alumotantite (TaAlO₄), V_O
functional: r²SCAN, against HSE06's band edges
O vacancy's donor level below the conduction-band bottom: 0.85 eV
defect's deepest level, from the nearer band edge: 1.18 eV

LaTmO3 (Pnma), O vacancy
functional: r²SCAN, against HSE06's band edges
remark: 4f levels left out
O vacancy's donor level below the conduction-band bottom: 2.13 eV
defect's deepest level, from the nearer band edge: 3.20 eV
defect's acceptor level, above the valence-band top: 5.52 eV